compound, symmetry, case, theory, remark, result
Pd2YbSi, "Pnma, No. 62", "(010)-oriented surface, 3.4 Å thick", DFT (PBEsol), doubtful, density of states within about 0.2 eV of the Fermi level 4.055 states/eV per atom
RhNaS2, "P-3m1, No. 164", "(11-20)-oriented surface, 3.6 Å thick", DFT (r2SCAN), -, mean distance to the nearest neighbour 2.407 Å; distance between the film's outermost nuclei 2.350 Å; shortest distance between two atoms 2.281 Å
Al, I4/mmm, "Pb substituting for Al, 1 in 36", DFT-LDA, -, density of states within about 0.4 eV of the Fermi level 0.395 states/eV per atom
InZnY2, "Fm-3m, No. 225", "(110)-oriented surface, 5.1 Å thick", hybrid DFT (HSE06), -, work function 3.55 eV
UFeGa, P-62m, -, DFT (r2SCAN), doubtful, density of states within about 0.4 eV of the Fermi level 1.198 states/eV per atom; spin polarisation near the Fermi level 54.85 %; largest spin moment on one atom 2.362 μB
Sn6Pd4La, "I-42m, No. 121", "(001)-oriented surface, 10.0 Å thick", DFT (r2SCAN), -, work function 4.49 eV
Al4CoFe2, "I4/mmm, No. 139", "neutral interstitial Al (Al_i), periodic cell with 28 atoms", DFT (PBEsol), "doubtful: the average over energy may be far from the value at the Fermi level itself, and can even change the other way", density of states within about 0.4 eV of the Fermi level 0.672 states/eV per atom
TaBSe, "R-3m, No. 166", -, DFT (r2SCAN), -, density of states within about 0.2 eV of the Fermi level 0.175 states/eV per atom
ZnHgMg2Se4, "I-42m, No. 121", "(100)-oriented surface, 8.9 Å thick", hybrid DFT (HSE06), -, electron affinity 4.15 eV
Ca2GeS4, "Fddd, No. 70", -, GLLB-SC, -, mean electron mass 0.67 m_e
VRb2F5, "Immm, No. 71", -, PBEsol+DMFT, -, largest lasting moment of a d shell in the paramagnet 1.962 μB; largest instantaneous moment of a d shell 2.079 μB
Ni2Ru2Mo, "Fmm2, No. 42", -, SOGGA11, -, volume 13.3 Å³/atom